Formula  Symmetry  System  Method  Result
La₂GdO₃  Immm  -  r2SCAN, harmonic  lowest Γ-point optical phonon frequency (r2SCAN, negative if imaginary) 107 cm^-1; highest optical phonon frequency at the Gamma point calculated with r2SCAN without LO/TO splitting 364 cm^-1; lowest r2SCAN phonon frequency at zone-boundary points q = G/2 (negative if imaginary) 46 cm^-1; most negative vibrational frequency with the r2SCAN meta-GGA (0 if all frequencies are real) 0 cm^-1; r²SCAN maximum phonon frequency ω_max 374 cm^-1; ⟨ωph⟩ (r2SCAN) 213 cm^-1
Al2Sn4O10(O2)  P-1  -  r2SCAN+rVV10, harmonic  lowest Γ-point optical phonon frequency (r2SCAN, negative if imaginary) 76 cm^-1; highest optical phonon frequency at the Gamma point calculated with r2SCAN without LO/TO splitting 876 cm^-1; lowest r2SCAN phonon frequency at zone-boundary points q = G/2 (negative if imaginary) 18 cm^-1; most negative vibrational frequency with the r2SCAN meta-GGA (0 if all frequencies are real) 0 cm^-1; r²SCAN maximum phonon frequency ω_max 879 cm^-1; ⟨ωph⟩ (r2SCAN) 405 cm^-1
InAsTe₃  R3m  element: As  r2SCAN+rVV10, harmonic  lowest Γ-point optical phonon frequency (r2SCAN, negative if imaginary) 39 cm^-1; highest optical phonon frequency at the Gamma point calculated with r2SCAN without LO/TO splitting 188 cm^-1; lowest r2SCAN phonon frequency at zone-boundary points q = G/2 (negative if imaginary) -14 cm^-1; most negative vibrational frequency with the r2SCAN meta-GGA (0 if all frequencies are real) -14 cm^-1; r²SCAN maximum phonon frequency ω_max 189 cm^-1
B1 ThSe  -  -  r2SCAN, harmonic  lowest Γ-point optical phonon frequency (r2SCAN, negative if imaginary) 185 cm^-1; highest optical phonon frequency at the Gamma point calculated with r2SCAN without LO/TO splitting 185 cm^-1; lowest r2SCAN phonon frequency at zone-boundary points q = G/2 (negative if imaginary) -38 cm^-1; most negative vibrational frequency with the r2SCAN meta-GGA (0 if all frequencies are real) -38 cm^-1; r²SCAN maximum phonon frequency ω_max 191 cm^-1